Calculated properties

WC-type vanadium(III) nitride, (11-20) surface plane, 4.1 Å film by GGA-PBEsol -> density of states within about 0.2 eV of the Fermi energy 1.011 states/eV per atom
WReB (space group Fmmm), (110) surface, 8.1 Å film by GGA-PBEsol -> density of states within about 0.2 eV of the Fermi energy 0.733 states/eV per atom
orthorhombic Al2CoCu (space group Pmn21), (100) surface plane, 4.1 Å film by GGA-PBEsol -> density of states within about 0.2 eV of the Fermi energy 0.639 states/eV per atom
TiWNi4 (space group C2/m), (100) surface, 15.7 Å film by WC -> density of states within about 0.2 eV of the Fermi energy 0.856 states/eV per atom
trigonal Pt2SSeTe2 (space group P3m1), (11-20) surface plane, 3.9 Å film by GGA-PBEsol -> density of states within about 0.2 eV of the Fermi energy 0.472 states/eV per atom
tetragonal HfNbO4 (space group I41/a), (001) surface plane, 5.2 Å film by WC -> density of states within about 0.2 eV of the Fermi energy 0.822 states/eV per atom
tetragonal niobium monohydride (space group I4/mmm), (001) surface plane, 9.8 Å film by DFT-LDA -> density of states within about 0.2 eV of the Fermi energy 0.952 states/eV per atom
orthorhombic B2MnV (space group Amm2), (010) surface plane, 4.5 Å film by GGA-PBEsol (remark: doubtful) -> density of states within about 0.2 eV of the Fermi energy 0.853 states/eV per atom, degree of spin polarisation around E_F -9.43 %, highest spin magnetic moment among all atomic sites 2.159 μB
orthorhombic nickel monogermanide (space group Pnma), (100) surface plane, 5.3 Å film by GGA-PBE -> density of states within about 0.2 eV of the Fermi energy 0.519 states/eV per atom
rhombohedral Al3Co3Ti2 (space group R3m), (11-20) surface plane, 4.1 Å film by r²SCAN (remark: doubtful) -> density of states within about 0.2 eV of the Fermi energy 0.727 states/eV per atom, degree of spin polarisation around E_F -26.93 %, highest spin magnetic moment among all atomic sites 2.073 μB
Al2MnCu (space group P4/mmm), (110) surface, 5.9 Å film by DFT-LDA -> density of states within about 0.2 eV of the Fermi energy 0.530 states/eV per atom, degree of spin polarisation around E_F -45.71 %, highest spin magnetic moment among all atomic sites 3.262 μB
cubic Ba2LiO6Os (space group Fm-3m) by GGA-PBEsol -> density of states within about 0.2 eV of the Fermi energy 0.465 states/eV per atom
wilkmanite (trinickel tetraselenide), (110) surface plane, 10.4 Å film by GGA-PBE -> density of states within about 0.2 eV of the Fermi energy 0.587 states/eV per atom
rhombohedral Cd2FN (space group R-3m), (11-20) surface plane, 3.5 Å film by RPBE -> density of states within about 0.2 eV of the Fermi energy 0.344 states/eV per atom
tetragonal H4Li4Rh (space group I4/m), (001) surface plane, 6.1 Å film by r²SCAN -> density of states within about 0.2 eV of the Fermi energy 0.127 states/eV per atom
cadmium(II) selenide, (110) film, about 8 Å thick, with Te for the outermost Se by GGA-PBE -> density of states within about 0.2 eV of the Fermi energy 0.297 states/eV per atom
tetragonal CeCo2Si2 (space group I4/mmm), (100) surface plane, 3.9 Å film by GGA-PBE (remark: doubtful) -> density of states within about 0.2 eV of the Fermi energy 0.533 states/eV per atom
tetragonal Fe2Mn (space group I4/mmm), (001) surface plane, 5.3 Å film by GGA-PBEsol (remark: doubtful) -> density of states within about 0.2 eV of the Fermi energy 1.270 states/eV per atom, degree of spin polarisation around E_F 0.92 %, highest spin magnetic moment among all atomic sites 2.041 μB
collapsed tetragonal calcium iron arsenide (space group I4/mmm), (100) surface plane, 5.9 Å film by DFT-LDA (remark: doubtful) -> density of states within about 0.2 eV of the Fermi energy 1.074 states/eV per atom
Hf2TiC3 (space group Immm), (010) surface, 9.0 Å film by GGA-PBEsol -> density of states within about 0.2 eV of the Fermi energy 0.164 states/eV per atom
monoclinic Cl2N2NbW (space group Cm) by DFT-LDA -> density of states within about 0.2 eV of the Fermi energy 0.296 states/eV per atom
body-centered cubic columbium, (001) surface plane, 13.2 Å film by GGA-PBE -> density of states within about 0.2 eV of the Fermi energy 1.099 states/eV per atom
Ni2V, (001) film, about 8 Å thick, with Ag for the outermost Ni by LDA (VWN)+SOC -> density of states within about 0.2 eV of the Fermi energy 0.859 states/eV per atom
LiB2C4 (space group Amm2), (010) surface, 11.8 Å film by GGA-PBEsol -> density of states within about 0.2 eV of the Fermi energy 0.428 states/eV per atom
orthorhombic Ge2Si2WZr (space group Amm2), (010) surface plane, 7.1 Å film by r2SCAN+D3(BJ) -> density of states within about 0.2 eV of the Fermi energy 0.645 states/eV per atom
Zr2AlN3 (space group I4/mmm), (001) surface, 6.7 Å film by r²SCAN -> density of states within about 0.2 eV of the Fermi energy 0.340 states/eV per atom
L10-ordered GaMn, (101) surface plane, 6.5 Å film by GGA-PBEsol -> density of states within about 0.2 eV of the Fermi energy 0.734 states/eV per atom, degree of spin polarisation around E_F -32.77 %, highest spin magnetic moment among all atomic sites 3.067 μB
Heusler MnNi2Sb (space group Fm-3m) by r²SCAN -> density of states within about 0.2 eV of the Fermi energy 0.476 states/eV per atom, mean Fermi velocity ⟨v_F⟩ 5.023 10⁵ m/s, degree of spin polarisation around E_F -14.20 %, highest spin magnetic moment among all atomic sites 3.843 μB
FeB-type lanthanum monosilicide, (010) surface plane, 7.9 Å film by r²SCAN -> density of states within about 0.2 eV of the Fermi energy 0.649 states/eV per atom
WC-type molybdenum monophosphide by GGA-PBE -> density of states within about 0.2 eV of the Fermi energy 0.405 states/eV per atom, mean Fermi velocity ⟨v_F⟩ 6.025 10⁵ m/s
WC-type niobium(III) nitride, (11-20) surface plane, 8.9 Å film by DFT-LDA -> density of states within about 0.2 eV of the Fermi energy 0.555 states/eV per atom
tetragonal cerium nickel borocarbide (space group I4/mmm), (100) surface plane, 3.6 Å film by r²SCAN -> density of states within about 0.2 eV of the Fermi energy 1.466 states/eV per atom